Q: What does r2SCAN give for Fe$_{6}$SiP$_{2}$ in P$\bar{6}$2m, hexagonal?
A: The formation energy per atom is -0.2 eV per atom.